Simulation summary

Compound; Space group; Theory; Energy of formation [eV/atom]
tetragonal VTi₂Si₂; P4/mbm; PBEsol; -0.77
LiAg24Ca7F48; Cmm2; r2SCAN; -2.02